First-principles data

Q: What does DFT-PBEsol give for CaB2S4 (I4/m)?
A: The compression modulus is 35 GPa.

Task: estimate the WC result for orthorhombic SnCu2S2Te (No. 44).
Answer: compression modulus 65 GPa

Q: What does MACE-MPA-0 (machine-learned potential) give for tetragonal Ga4Co5Mn (No. 123)?
A: The compression modulus is 172 GPa.

Q: What does DFT-HSE06 give for cubic CdCu4Hf (No. 216)?
A: The compression modulus is 128 GPa.

Q: What does PET-OMat-S (machine-learned potential) give for tetragonal Ga4Ni8Ti2ScZr (No. 139)?
A: The compression modulus is 152 GPa.

Task: estimate the DFT-HSE06 result for tetragonal Ni8MoV (No. 83).
Answer: compression modulus 237 GPa

Task: estimate the MACE-MPA-0 (machine-learned potential) result for monoclinic Al6NiCuRh4 (No. 12).
Answer: compression modulus 180 GPa

Task: estimate the rVV10 result for orthorhombic C2N2S3 (No. 62).
Answer: compression modulus 14 GPa

Task: estimate the MACE-MPA-0 (machine-learned potential) result for CrNi2 (Pnma).
Answer: compression modulus 177 GPa

Task: estimate the DFT-PBEsol result for hexagonal Au5La (No. 191).
Answer: compression modulus 132 GPa

Task: estimate the PET-OMAD-S (machine-learned potential) result for cubic SnOsVLi (No. 216).
Answer: compression modulus 166 GPa

Task: estimate the HSE06+D3(BJ) result for trigonal MoTaSSe3 (No. 164) (under 8 GPa pressure).
Answer: compression modulus 111 GPa

Q: What does DFT-r2SCAN give for monoclinic Ga2Au2Ni3 (No. 12) (fixed Pd3Au2Ga2 cell)?
A: The compression modulus is 64 GPa.

Q: What does PET-OMat-S (machine-learned potential) give for cubic CoRuV6 (No. 200)?
A: The compression modulus is 211 GPa.

Task: estimate the EAM (force field) result for hexagonal Ni15Pt (No. 187).
Answer: compression modulus 171 GPa

Task: estimate the SevenNet-0 (machine-learned potential) result for orthorhombic AlCaF5 (No. 71).
Answer: compression modulus 79 GPa